Simulation summary

HgAl2Se2 in R-3m (using the HgGa2Se2 cell parameters) was studied in HSE06 hybrid DFT, where its theoretical energy gap equals 2.1 eV.

Within HSE06 hybrid DFT, ordered Mg0.75Zn0.25O in Pmmm is found to have a theoretical energy gap of 4.9 eV.

Within HSE06 hybrid DFT, Be2Al2Si2P5N in P1 ([100] axis strained uniaxially by -1.2%) is found to have a theoretical energy gap of 1.6 eV.

Within r2SCAN meta-GGA, ordered Ba0.5Sr0.5F in R-3m is found to have a theoretical energy gap of 0.0 eV.

Sb2Se2Te in R3m ([1-100] axis strained uniaxially by -2.4%) was studied in rMGGAC, where its theoretical energy gap equals 0.6 eV.

VCr2 in Fd-3m was studied in HISS, where its theoretical energy gap equals 0.0 eV.

Within DD-RSH-CAM, CsRb2InI6 in R3 (on the lattice of CsRb2YI6) is found to have a theoretical energy gap of 4.3 eV.

ecandrewsite (zinc metatitanate) ([0001] axis strained uniaxially by +2.25%) was studied in r2SCAN meta-GGA, where its theoretical energy gap equals 3.5 eV. In experiments on unstrained ZnTiO3 (R-3), the band gap is 3.06 eV.

Al4P2AsSb in R3m (-1.5% biaxial strain in the (0001) plane) was studied in r2SCAN50, where its theoretical energy gap equals 2.6 eV.

VIrSb in F-43m (at 2.5 gigapascals) was studied in DFT-LDA, where its theoretical energy gap equals 0.0 eV.

Within r2SCAN+SOC, ordered Ta2.5Nb0.5Rh in P-4m2 is found to have a theoretical energy gap of 0.0 eV.

Al2NP in Pmn2_1 ((001) plane strained biaxially by +3%, remaining dimensions unchanged) was studied in HSE06 hybrid DFT, where its theoretical energy gap equals 0.9 eV.

Within r2SCAN meta-GGA, NaMg3ZnPAs2 in Pmm2 is found to have a theoretical energy gap of 1.1 eV.

MgPtPd2 in P4/mmm (ε_biax = +1% in the (001) plane) was studied in HSE12s, where its theoretical energy gap equals 0.0 eV.

Within PBEsol0, In2CdF4 in I4/mmm ((001) plane strained biaxially by +3.6%, remaining dimensions unchanged) is found to have a theoretical energy gap of 2.5 eV.

RbMgSb in P4/nmm was studied in HISS, where its theoretical energy gap equals 1.9 eV.